First-principles data

formula & space group & system & functional & remark & specific surface energy [J/m²] \\
\hline
Gd2AlSbO7 & Imma & (101) surface & DFT-r2SCAN & may be polar & 1.27 \\
KMg2BiSe & P21/c & (120) surface plane & r²SCAN+rVV10 & - & 0.51 \\
B6TeO12 & Pnnm & (001) surface plane & DFT-r2SCAN & may be polar & 0.97 \\
Sc3InO6 & Pcca & (011) surface plane & DFT-r2SCAN & - & 1.37 \\